DFT results

As substituting for Si at the coincidence interface of C54 TiSi2(001) with two sheets of graphene (substituting on the most compressed Si site, one solute atom per 0.59 nm², matched at 1:4 surface cells, rotated by 0.1°, graphene strained by -2.8% and -3.4%, with a the shortest axis and c the longest) was studied in r2SCAN+rVV10 (remark: not checked against measurements; an idealized interface, with no sites tried inside the graphene), where its E$_{seg}$ relative to a substitutional site in bulk TiSi$_2$ (negative if bound) equals 0.30 eV. Within r2SCAN meta-GGA, the antiphase boundary on (110) in GaAs (space group F-43m) (after sliding sideways from the ideal structure, under 3% compressive strain along the plane's normal, counting the work against that constant stress) is found to have an excess volume per unit fault area, ΔV/A of 0.038 angstrom. polar Pca2₁ ZrO$_2$ containing Bi on 6.25% of cation sites together with compensating O-site vacancies on 1.56% of O sites (fully relaxed at zero stress, one Zr$_{30}$Bi$_2$O$_{63}$ special quasirandom structure, uniform switching path that exchanges the polar and spacer layers) was studied in r2SCAN+rVV10, where its average relative displacement of anions and cations on polarization reversal equals 0.522 angstrom and its path-averaged effective charge of an anion equals -1.95 e. Within harmonic transition-state theory on optB88-vdW//rev-vdW-DF2, the reaction CH$_3$NC(CH$_3$)O* + O* → CH$_3$C(O)NCH$_2$* + OH* on the Ir(111) surface (remark: the same calculation in rev-vdW-DF2 missed its lab check on barriers) is found to have a log10 of the forward rate constant in site⁻¹ s⁻¹ at 200 °C and unit coverages of -3.5, a log10 of the forward rate constant in site⁻¹ s⁻¹ at 300 °C and unit coverages of -0.8, a log10 of the forward rate constant in site⁻¹ s⁻¹ at 400 °C and unit coverages of 1.2 and a log10 of the reverse rate constant in s⁻¹ at 300 °C, per site at unit coverages of 2.0. An O atom (neighbours Zn at 1.95 Å (which has 4 O), Zn at 2.14 Å (4 O), In at 2.16 Å (5 O), In at 2.25 Å (5 O); 2.63 Å from the defect) at an O vacancy (charge 0; the missing O was bonded to 1 In and 3 Zn; nearest metals In at 1.7 Å, Zn at 2.0 Å, Zn at 2.3 Å, Zn at 2.5 Å and Zn at 3.4 Å) in amorphous In-Ga-Zn oxide (In:Ga:Zn = 3:1:2) was studied in r2SCAN meta-GGA (remark: not checked against measurements; a learned potential made the glass; it may ionize in a larger cell; with the core hole its sign may differ), where its initial-state O 1s binding energy relative to the average for oxygen in the defect-free film equals 0.29 eV and its initial-state O 1s core-level shift (CLS) from the same atom's binding energy in the pristine structure equals 0.61 eV. Within rev-vdW-DF2 on r2SCAN+rVV10 geometries, one K atom on free-standing graphene with a six-atom hole (one ring) whose 6 rim atoms each carry one F (remark: the same calculation in r2SCAN+rVV10 missed its lab check) is found to have a binding energy at the global-minimum site with respect to the free atom, positive if bound of 1.59 eV, a saddle-point energy for permeation relative to the free atom of 0.26 eV, a most favourable site energy, adatom on the perfect sheet taken as zero of -0.35 eV and a ΔE$_{TS}$ for passing through the sheet (ref. adatom on pristine sheet) of 1.50 eV. The bound Cl–vacancy pair, with the vacancy on the Al site, in Al$_2$Pt (space group #225) (4 Pt and 6 Al around the chlorine atom) was studied in r2SCAN meta-GGA (remark: not checked against measurements; a lower, broken-up form of the interstitial isn't counted), where its interstitial Cl–vacancy binding energy without zero-point correction (positive = attractive) equals 2.60 eV and its vacancy trapping energy of interstitial chlorine with zero-point correction (positive when trapping is favorable) equals 2.60 eV. The reaction Hf-N + HF → Hf-F + H-N of one molecule with one Hf-N bond in amorphous phase of Hf$_2$Si$_2$O$_5$N$_2$ (lowest obtained in a survey of bonds of the same type) was studied in rev-vdW-DF2 on r2SCAN+rVV10 geometries (remark: the same calculation in r2SCAN+rVV10 missed its lab check on reaction energies; a learned potential made the glass; the search is unsure in glasses with a metal; the attacked bond doesn't fully break), where its E(product) − E(empty glass) − E(free molecule) equals -1.96 eV.